First-principles data

Compound	Symmetry	Case	Functional	Result
Sn3Se3S	P21/m	-	DFT (r2SCAN)	calculated band gap E_g 0.00 eV
wurtz-stannite Cu2MnS4Si	-	-	DFT (r2SCAN)	E_form -0.72 eV atom⁻¹
trigonal Li2N2Sn	P-3m1	-	DFT (r2SCAN)	magnetization M 0.00 μ_B/atom
orthorhombic P4SeY5	Immm	-	DFT (r2SCAN)	V/N 23.1 Å³ per atom
tetragonal GeO5Sr3	P4/ncc	-	hybrid DFT (HSE06)	magnetization M 0.00 μ_B/atom
tetragonal Si3Zr5 (001) surface	I4/mcm	-	DFT (r2SCAN)	work function φ 3.54 eV
orthorhombic GaO5ScSr2	-	temperature: 300, mass of: Ga, mass: 300.0	Boltzmann equation in r2SCAN, with Ga's mass set to 300	wave-like tunneling fraction of the lattice thermal conductivity at room temperature from the Boltzmann transport equation in r2SCAN with the mass of one element altered 16.15 %; four-phonon scattering fraction for heat-carrying modes at room temperature from the Boltzmann transport equation with r2SCAN and an altered atomic mass for one element 9.1 %; phonon MFP at 50% κ_L accumulation at room temperature from the r2SCAN BTE with the atomic mass of one element modified 30.0 nm; κ_ph,a (300 K, r2SCAN BTE, modified mass for one atomic species) 2.69 W m-1 K-1; b-direction κ_ph at room temperature from the Peierls–Boltzmann equation at the r²SCAN level, with one element assigned a different atomic mass 2.95 W m-1 K-1; κ_L along c at room temperature (r2SCAN BTE, mass of one atomic species changed) 2.97 W m-1 K-1
tetragonal La2O2Te	I4/mmm	-	r2SCAN+rVV10	volumetric mass density 6.57 g/cm^3; E_hull (compound itself excluded from the hull) -220 meV per atom; E_coh 6.67 eV atom⁻¹
tetragonal Hf3Rh	I-42m	-	DFT (r2SCAN)	modulus of rigidity (G) 25 GPa; Young modulus 71 GPa
orthorhombic Al3Au8La3	Immm	-	DFT (r2SCAN)	calculated band gap E_g 0.00 eV
monoclinic CrLa2O6	C2/c	-	DFT (r2SCAN)	volumetric mass density 5.51 g/cm^3; E_hull (compound itself excluded from the hull) -91 meV per atom; E_coh 6.19 eV atom⁻¹
tetragonal COTi4	I41md	-	DFT (r2SCAN)	V/N 12.6 Å³ per atom
orthorhombic Cu2SnY2	Cmmm	-	MS2	V/N 21.1 Å³ per atom
orthorhombic Cu2MgS4Si (010) surface	Pmn21	-	r2SCAN+U	ionization potential (IP) 5.77 eV
tetragonal Cd2GeP4Sn	I-4	-	r2SCAN+rVV10	r2SCAN-BTE κ_l ∥ a at room temperature 13.74 W m-1 K-1; lattice thermal conductivity along the b axis at room temperature (BTE, r2SCAN) 13.74 W m-1 K-1; c-axis lattice thermal conductivity at room temperature from the Boltzmann transport equation with r2SCAN 12.38 W m-1 K-1; mean free path above which phonons carry half of the heat at room temperature (Boltzmann transport, r²SCAN) 317.4 nm; isotopically pure average lattice thermal conductivity at room temperature (r2SCAN, BTE) 13.89 W m-1 K-1; Γ_4ph/Γ_total of heat-carrying phonons at room temperature (r2SCAN, BTE) 16.3 %
monoclinic KO8P2Ta	P21/c	-	DFT (r2SCAN)	V/N 14.9 Å³ per atom
TbZrB4	P6/mmm	-	DFT (r2SCAN)	absorption length at 30.4 nm (TDDFT) 11.8 nm; absorption length at 58.4 nm (TDDFT) 13.9 nm; TDDFT reflectance at 30.4 nm 3.48 %; TDDFT reflectance at 58.4 nm 8.5 %
orthorhombic Ni3Se8Ta2	Pbam	-	strained cells' stresses (r2SCAN)	longitudinal elastic stiffness given to AMSET 65 GPa
hexagonal In3MgSc5 (11-22) surface	P63/mcm	-	DFT (r2SCAN)	surface energy γ 1.27 J m-2
orthorhombic As4K2SiZn3	C222	-	DFT (r2SCAN)	r2SCAN Boltzmann-transport lattice thermal conductivity κ_l along the best-conducting direction at room temperature 1.78 W m-1 K-1; increase in κ_L from natural abundance to isotopically pure at room temperature in r2SCAN 0.9 %
tetragonal Ag2MgSe4Sn	P-42m	-	phonons at Γ and the response to a field (r2SCAN)	ε_static as supplied to AMSET 10.5; effective polar-optical-phonon (POP) energy 23 meV
orthorhombic CuHg2InS4	Pmn21	-	DFT (r2SCAN)	modulus of rigidity (G) 20 GPa; Young modulus 54 GPa
rhombohedral KS2Sc	R-3m	-	r2SCAN+rVV10	E_form -2.06 eV atom⁻¹
cubic Lu2O7Sn2	Fd-3m	-	DD-RSH-CAM with spin-orbit coupling	calculated DD-RSH-CAM direct–fundamental gap difference E_g,dir − E_g 0.00 eV